formula & symmetry & case & method & remark & result \\
\hline
W2Mo3S4Se6 & No. 8 & two-dimensional structure, 2-layer slab & PET-OMat-S+D3(BJ) (machine-learned potential) & - & cleavage energy Ecl 0.55 J m⁻² \\
CoPtGe2 & No. 11 & gold at the cobalt position, 1 of 8 replaced & HISS & - & electronic DOS in a window of about ±0.4 eV centered on the Fermi energy 0.146 states/eV per atom \\
V6Au & - & (10-10) film, about 10 Å thick ({541} on the underlying cubic axes), with Mn for the outermost V & HSE06 & - & electronic DOS in a window of about ±0.2 eV centered on the Fermi energy 0.667 states/eV per atom \\
CdSnCl6 & No. 148 & (11-20) slab, d_slab = 9.4 Å & GGA-PBEsol & - & ionization potential 7.53 eV \\
NbGe2 & No. 181 & tungsten at the niobium position, 1 of 9 replaced & LDA & - & electronic DOS in a window of about ±0.4 eV centered on the Fermi energy 0.359 states/eV per atom \\
Ba2Rh3PdSb4 & No. 115 & neutral antimony-site vacancy (site 3 of 3), periodic cell with 30 atoms & rMS-RPBEl & - & electronic DOS in a window of about ±0.4 eV centered on the Fermi energy 0.566 states/eV per atom \\
Ni3Ga2Al & No. 123 & (110) slab, d_slab = 4.0 Å & r²SCAN & - & vacuum work function 4.87 eV \\
Sn2ZrF8 & No. 12 & gold at the tin position, 1 of 6 replaced & GGA-PBEsol & doubtful & net μ_spin per cell 0.000 μ_B; largest atomic spin magnetic moment 0.000 μ_B \\
SrPdZnSn2 & - & (100) surface slab, approximately 9 Å thick, indexed in the ordered unit cell, with Pt on the outermost Pd sites & LDA & - & calculated E_gap 0.00 eV \\
InAlSe2 & R3m & neutral Se-on-Al antisite, 28-atom cell, from the pure elements & WC & doubtful: it includes the strain energy of another functional's geometry & defect formation energy 3.27 eV \\
PdPt3Te5Se3 & No. 146 & - & MACE-MPA-0 (machine-learned potential) & - & Hill-averaged shear modulus GH 25.45 GPa; VRH Young's modulus 68.52 GPa; highest Γ-point phonon frequency of the simulation cell 154.0 cm⁻¹; excess enthalpy over a mechanical mixture of R-3 PdPt3Se8 and R-3 PdPt3Te8 -11.78 meV per atom; Poisson's ratio νH in the Hill approximation 0.346; longitudinal sound velocity vl (polycrystalline) 3.396 km s⁻¹ \\
MgInBi & No. 62 & - & r²SCAN & without LO-TO splitting & highest Γ-point phonon frequency 188 cm⁻¹ \\